First-principles data

Calculations on a neutral Ge atom interacting with a neutral Sn atom in vacuum (lowest-energy state found, classical scattering from the repulsive branch, as a function of c.m. collision energy) with scalar-relativistic Hartree-Fock (remark: not checked against measurements) yield a MTCS at 100 eV of 4.56 Å², a MTCS at 300 eV of 2.93 Å², a MTCS at 1000 eV of 1.64 Å² and a MTCS at 3000 eV of 0.857 Å².
With r2SCAN+rVV10, we obtain for one Nb atom on free-standing single-layer h-BN with a tetravacancy (one N and its three neighbours) having 6 H-terminated rim atoms, one H each (remark: this method missed its lab check; a lower state that displaces an atom of the sheet isn't counted) an E_ads at the most favorable site, referenced to the isolated atom, positive for binding of 0.96 eV, a ΔE at the most stable site vs. bulk Nb of 5.80 eV and a relative energy of the deepest site (zero: adatom on pristine sheet) of -0.04 eV.
Calculations on the second transition state in the aqueous cleavage of the B-O bond of [B(OH)3-OSiH3]⁻ (a cluster model of borosilicate glass) by F⁻ (3 further explicit waters, etchant at 1 mol/L, dissociative path; at this point: B-F forms) with B3LYP-D4/C-PCM (remark: continuum solvation is poor at so high a charge) yield a B–O_LG distance (LG: leaving group) of 3.525 angstrom, an imaginary frequency magnitude of 250 1/cm, a r(B–F, forming) of 1.969 angstrom and an angle θ between the incipient bond and the bond to the leaving group (LG) of 81 degrees.
Calculations on a complex of a carbon-on-oxygen substitution and an interstitial fluorine atom (C_{O}–F_{i}) in α-quartz silica (charge 0, spin 1/2, about C1 symmetry, nucleus: C with 1 F at 1.36 Å and 2 Si at 1.82 Å, part of the defect and with the most spin) with PBEsol on HSE06 geometries yield a carbon-13 contact hyperfine coupling of 49.5 MHz, an anisotropic ¹³C HFC A_aniso (A∥ = A_iso + 2A_aniso) of 68.8 MHz and a Voronoi spin population of the atom of 0.722 electrons.
With r2SCAN on r2SCAN+rVV10 geometries, we obtain for a surface Ru atom (bonded to O and 9 Ru, and to O of the adsorbate; 1.1 Å below the adsorbate-free surface's top heavy atom) beside adsorbed atomic O on 0.25 ML O(hcp)/Ru(0001)-(2×2) (surface coverage 0.99 nm⁻²) (remark: a bond of the surface opens) a ground-state q_Bader(Ru) of 0.43 e and a Bader charge on core-ionised Ru, counting the hole's positive charge of 0.11 e.
With r2SCAN+rVV10, we obtain for an N atom (bonded to 2 C and Zr; N-C 1.45 Å, N-Zr 2.12 Å) of intact adsorbed Zr(NMe2)4 on RuAl(110) (clean surface) (surface coverage 1.00 nm⁻²) a height along the surface normal, measured from the adsorbate-free slab's topmost heavy atom of 4.9 angstrom.
With CCSD(T)//ωB97X-D3(BJ), we obtain for the Cl⁻ + SiH⁺ ion-pair channel of gas-phase SiHCl under electron impact (remark: not checked against measurements) a thermodynamic threshold (T = 0 K) of 8.77 eV.
Calculations on the reaction Cl* + H* → HCl(g) (recombinative desorption) at the two atoms of one dimer (Si-Cl and Si-H) on otherwise H-covered Si(001)-2×1 under −3.0% in-plane strain (periodic surface cell, 2.22 nm²) with ωB97M-V//r2SCAN+rVV10 (remark: r2SCAN+rVV10 missed its lab check on barriers; the saddle may be that of another motion) yield an activation barrier of 2.80 eV, a barrier for the back reaction of the adsorbed products of 0.01 eV and a max(Ej − Ei) over all states i and later states j of the reaction path, including the desorbed state of 3.14 eV.
With LAK on r2SCAN geometries, we obtain for a Ga atom (bonded to 4 O; 2.92 Å from the defect) at interstitial H (charge +1; as a hydroxyl; nearest metals In at 2.8 Å, In at 2.8 Å, Ga at 2.8 Å, In at 2.9 Å and Ga at 2.9 Å) in low-density amorphous InGaZnO4 (4.75 g/cm³) (remark: such values missed their lab check; a learned potential made the glass) a C_Q(⁷¹Ga) of 14.2 MHz.
With ωB97M-V//r2SCAN+rVV10, we obtain for the reaction Hf(hfac)2* + 2 F* → Hf vacancy + HfF2(hfac)2(g) at a top Hf atom (originally bonded to 6 F) on amorphous HfF4 (1.39 nm² cell) (remark: not checked against measurements; a state may be metastable; one site of one small amorphous model) an E_des(etch product) of 3.54 eV.
Calculations on a neutral He atom interacting with a neutral Hg atom in vacuum (lowest state found, a positive value means Hg is the positive end of the dipole) with scalar-relativistic r2SCAN yield a permanent dipole moment (PDM) at R = 0.8 Å of -2.74 D, a permanent dipole moment (PDM) at R = 0.9 Å of -3.52 D, a permanent dipole moment (PDM) at R = 1 Å of -4.03 D, a permanent dipole moment (PDM) at R = 1.1 Å of -4.15 D, a permanent dipole moment (PDM) at R = 1.2 Å of -3.95 D and a permanent dipole moment (PDM) at R = 1.3 Å of -3.61 D.
Calculations on a C atom (in C4HF5; bonded to 2 F and C, and to N of the surface) of reacted hexafluorobutadiene (split into C4HF5 (with H from the slab, on N) and F (with no bond to the surface)) on AlN(0001) slab with a mixed top termination of 75% Al–NH2 and 25% Al–NH3 (surface coverage 1.00 nm⁻²) with r2SCAN on r2SCAN+rVV10 geometries (remark: the slab has an unscreened polarization field; other products may be lower) yield a ground-state q_Bader(C) of 1.59 e, a Bader charge on core-ionised C, counting the hole's positive charge of 0.49 e and a screening electrons gained by the adsorbate with the core hole (Bader count, which overstates charge transfer) of 0.98.